DFT results

* Co4Sc3Cr2V3O16 in P2_1, #4, (001) surface: r2SCAN ionization potential (IP) 3.86 eV
* Ba2Ca2LaFe5O13 in Ima2, #46, (010) surface: r2SCAN+U ionization potential (IP) 5.08 eV
* Sr3AsI3 in I4_132, #214, (100) surface: r2SCAN ionization potential (IP) 4.33 eV
* Li7BiS2 in I4/mmm, (103) surface: r2SCAN+rVV10 ionization potential (IP) 2.12 eV
* NaLiSn2N2 in Cm, #8, (010) surface: r2SCAN+rVV10 ionization potential (IP) 3.69 eV
* Ge3SiO8 in P2_1/c, #14, (111) surface: r2SCAN ionization potential (IP) 8.26 eV
* Co2OsGe4Te2 in P2_1/c, #14, (100) surface, spin-restricted: r2SCAN ionization potential (IP) 5.08 eV
* monoclinic gallium(II) telluride in C2/m, #12, (20-1) surface: r2SCAN ionization potential (IP) 5.23 eV [observed: GaTe (C2/m): ionisation energy 4.95 eV]